{"compound": "silicon (100) surface in the 2×1 reconstruction with one chlorine atom at each end of every dimer", "system": "etch step (*Si)2(*SiCl)SiCl + HCl(g) → (*Si)(*SiCl)SiCl2 + *SiH (HCl breaking the Si-Si back bond; biaxially strained by -2%), 1.14 nm² slab model", "method": "r2SCAN+rVV10", "vibrational zero-point correction to ΔE‡ with respect to the pre-reaction adsorption complex [eV]": -0.05, "change in zero-point energy from the separated reactants to the transition state [eV]": -0.03, "zero-point energy correction to the adsorption energy prior to reaction [eV]": 0.02, "vibrational zero-point correction to the product energy with respect to the infinitely separated reactants [eV]": 0.06}